Calculated properties

Sc₄As₃N (space group Pm-3m)
functional: HSE06
remark: doubtful: it includes the strain energy of another functional's geometry
alloy formation enthalpy from the Fm-3m parent compounds ScN and ScAs: 382.6 meV atom⁻¹